Simulation summary

Si2N2O in Cmc21, Cr on Si's site, charge -1, spin 3/2, about C1 symmetry by PBEsol on HSE06 geometries -> net spin on all the Cr atoms 2.65 electrons, net spin on all the N atoms 0.17 electrons, net spin on all the O atoms 0.09 electrons, net spin on all the Si atoms 0.10 electrons
rutile germanium(IV) oxide in No. 136, Cr substitutional on Ge (Cr_{Ge}), charge +1, spin 1/2, about D2h symmetry by r2SCAN on HSE06 geometries -> net spin on all the Cr atoms 1.25 electrons, net spin on all the Ge atoms 0.04 electrons, net spin on all the O atoms -0.30 electrons
rutile (titanium(IV) oxide), Cr substitutional on Ti (Cr_{Ti}), charge 0, spin 1, about C2 symmetry by PBEsol on HSE06 geometries -> net spin on all the Cr atoms 1.85 electrons, net spin on all the O atoms -0.01 electrons, net spin on all the Ti atoms 0.16 electrons